We ran GGA-PBEsol on ordered Ba0.5Sr0.5TiO3 (Cm, no. 8) (+0.5% uniaxial strain along [100]) and found that its distance from Sr to its farthest first-shell neighbor is 2.944 angstrom.